Calculated properties

We ran r2SCAN+rVV10 on TlFeO2 (P21) and found that its volume is 17.0 Å³ per atom.
We ran r2SCANh on Cu3 O4 Ru1 (P-1) and found that its calculated lowest direct bandgap is 1.24 eV and its theoretical density is 6.23 g cm⁻³.
When blossite (copper divanadate) is calculated with r2SCAN+U, the theoretical density is 4.01 g cm⁻³ and the E_compound − E_competing phases is 8 meV/atom. Experiment gives Cu2V2O7 (Fdd2) a density of 3.969 g/cm³ (α, single crystal, measured density).
When B8 Ga1 Ti3 (P6/mmm) is calculated with r2SCAN, the calculated band gap Eg is 0.00 eV.